First-principles data

Calculations on La2MnTiO6 in Fm-3m, no. 225 with r2SCAN+U yield a largest local moment of 4.03 Bohr magnetons, a saturation magnetization of 0.00 T and an energy advantage of parallel spin alignment over the best alternative arrangement of -13 meV per magnetic atom.